DFT-r2SCAN run on WN (Pm-3m), Br migration by the interstitial mechanism, at rest Br takes a site of N and pushes that atom out, at the highest saddle for diffusion in three dimensions, Br next to 5 N and 2 W finished: Bader charge on Br = 0.04 e, QTAIM atomic basin volume of Br = 12.8 Å3
r²SCAN on r²SCAN+rVV10 geometries run on clean α-Al₂O₃(0001) surface, Br atom (bonded to Br) of intact adsorbed Br2, surface coverage 0.73 nm⁻² finished: ground-state q_Bader(Br) = -0.11 e
r²SCAN on r²SCAN+rVV10 geometries run on α-cristobalite SiO₂(101) with OSiMe3 and OH coverages of 2.4 and 2.4 nm⁻², Br atom (bonded to Ti; one of 4 alike) of intact adsorbed TiBr4, surface coverage 0.61 nm⁻² (remark: one of several forms of this termination) finished: ground-state q_Bader(Br) = -0.47 e, atoms-in-molecules (AIM) charge on Br with the core vacancy present and its charge counted = 0.12 e, change in adsorbate Bader electron population from the ground state to the core-hole state (overestimates electron transfer) = 0.14, peak-to-peak variation of the initial-state bromine 3d5/2 shift among like atoms = 0.43 eV
DFT-r2SCAN run on excess bromine atom in a-Ta₂N, in one cell, at the most stable site, with nearby atoms Ta 2.64, Ta 2.66, Ta 2.73, Ta 2.77, Ta 2.90, Ta 3.29, Ta 3.29 Å away (remark: a most stable site has a host atom moved to another place, and a lower one may have been missed; a learned potential made the glass) finished: Bader charge on Br = -0.79 e, rough estimate of the partial volume of bromine = 17.9 Å3, max. displacement u_max of the host atoms (reached by Ta) = 3.77 angstrom
r²SCAN on r²SCAN+rVV10 geometries run on hydroxylated anatase TiO2(001), with 4.7 terminal OH per nm², Br atom (in Br2HOTi; bonded to Ti; one of 2 alike) of the adsorbed product of the step O-TiBr3* + H2O → O-TiBr2(OH)* + HBr (earlier: TiBr4 binds at O-H and loses Br as HBr), coverage 0.78 per nm² (remark: the real surface's full reconstruction is left out; the product may have lower forms) finished: ground-state q_Bader(Br) = -0.51 e, atoms-in-molecules (AIM) charge on Br with the core vacancy present and its charge counted = 0.14 e, change in adsorbate Bader electron population from the ground state to the core-hole state (overestimates electron transfer) = 0.25